We ran r2SCAN shifted to the HSE06 gap+SOC on β-Na₂U₂O₇ and found that its long-wavelength refractive index is 1.95, its ε∞ is 3.81, its real part of the complex refractive index at 589 nm is 2.01, its birefringence Δn at long wavelengths is 0.061, its birefringence Δn at 589 nm is 0.043 and its Abbe number is 21. We ran r2SCAN on Sr₃Pt₇Sn₂ [R3̄m] and found that its imaginary part of the interband dielectric function at 0.5 eV is 66, its imaginary part of the interband dielectric function at 0.75 eV is 51, its imaginary part of the interband dielectric function at 1 eV is 45, its imaginary part of the interband dielectric function at 1.25 eV is 38, its imaginary part of the interband dielectric function at 1.5 eV is 25 and its imaginary part of the interband dielectric function at 2 eV is 15.